First-principles data

ZnO, substitutional N on the O site next to a vacancy on the Zn sublattice, charge 0, spin 1/2, about C1 symmetry, nucleus: Zn with 4 O at 1.93 to 2.07 Å, 2.9 Å from the atom with the most spin / hybrid DFT (HSE06) (remark: this charge is never the stable one) / CQ(⁶⁷Zn): 24.3 MHz / quadrupole asymmetry parameter: 0.28 / atomic spin population (Voronoi partitioning): 0.003 electrons / d contribution to the site's PAW-sphere spin magnetisation: 0.002 electrons